Within transition-state theory on optB88-vdW//r2SCAN+rVV10, the reaction [C5H7O2]* + Mo(PhEt)2 → [C5H7O2]Mo(PhEt)* + PhEt (Mo(PhEt)2 = bis(ethylbenzene)molybdenum) at a full inhibitor layer of acetylacetone (enol) (bound by Hacac + NH2* → C5H7O2* + NH3; 3.4 per nm²) on amorphous Si3N4 with 4.3 NH2 and 4.3 NH per nm² (1.16 nm² cell, gas at 10 Pa) (remark: not checked against measurements; from a constrained structure, not a true saddle; its edge-sharing tetrahedra may be unusually reactive; its electronic state is in doubt; one patch of a glass that a learned potential made; the products lie above the transition state; the slab has a lower form; with estimated vibrations) is found to have a log10 of the net rate per site in s⁻¹ at 150 °C, ignoring competing reactions of -12.3, a log10 of the net rate per site in s⁻¹ at 250 °C, ignoring competing reactions of -10.5 and a log10 of the net rate per site in s⁻¹ at 350 °C, ignoring competing reactions of -9.3.
Within transition-state theory on HSE06-D3(BJ)//r2SCAN+rVV10, the reaction [C6H5O3P]H* + MoCl5 → [C6H5O3P]MoCl4* + HCl at a full inhibitor layer of phenylphosphonic acid (bound by PhPO3H2 + OH* → PC6H6O3* + H2O; 3.4 per nm²) on amorphous SiO2 with 4.1×10¹⁴ OH/cm² (supercell area 1.45 nm², p_gas = 10 Pa) (remark: not checked against measurements; a chelated product may be lower; from a constrained structure, not a true saddle; one patch of a glass that a learned potential made; the products lie above the transition state; the slab has a lower form; with estimated vibrations) is found to have a log10 of the net rate per site in s⁻¹ at 250 °C, ignoring competing reactions of -4.8, a log10 of the net rate per site in s⁻¹ at 400 °C, ignoring competing reactions of -3.4 and a log10 of the net rate per site in s⁻¹ at 550 °C, ignoring competing reactions of -2.5.
Within transition-state theory on rev-vdW-DF2//r2SCAN+rVV10, the reaction C3H8ClSi* + H2 → SiMe3Cl + H* at a full inhibitor layer of chlorotrimethylsilane (bound by SiMe3Cl → SiC3H8Cl* + ½ H2; 1.9 per nm²) on bare ruthenium(0001) (supercell area 1.57 nm², p_gas = 10 Pa) (remark: r2SCAN+rVV10 missed its lab check on layers' densities and losses; a barrierless path may exist; a higher saddle may lie on the way; some of the layer's molecules broke further as it was packed; the loss may only thin the layer; the reference surface relaxed to a lower form; the surface rearranged as it relaxed) is found to have a log10 of the net rate per site in s⁻¹ at 150 °C, ignoring competing reactions of -1.6, a log10 of the net rate per site in s⁻¹ at 250 °C, ignoring competing reactions of -0.6, a log10 of the net rate per site in s⁻¹ at 350 °C, ignoring competing reactions of 0.0 and a log10 of the net rate per site in s⁻¹ at 450 °C, ignoring competing reactions of 0.5.
The reaction [C6H6N]* + W(CO)6 → [C6H6N]W(CO)5* + CO at a full inhibitor layer of aniline (bound by aniline + OH* → C6H6N* + H2O; 4.5 per nm²) on amorphous Al2O3 with 7.2×10¹⁴ OH/cm² (supercell area 1.11 nm², p_gas = 10 Pa) was studied in transition-state theory on rev-vdW-DF2//r2SCAN+rVV10 (remark: not checked against measurements; a structure isn't fully relaxed; from a constrained structure, not a true saddle; one patch of a glass that a learned potential made; the final products' energy is unknown; the slab has a lower form; with estimated vibrations), where its log10 of the net rate per site in s⁻¹ at 150 °C, ignoring competing reactions equals -58.0, its log10 of the net rate per site in s⁻¹ at 250 °C, ignoring competing reactions equals -47.0 and its log10 of the net rate per site in s⁻¹ at 350 °C, ignoring competing reactions equals -39.5.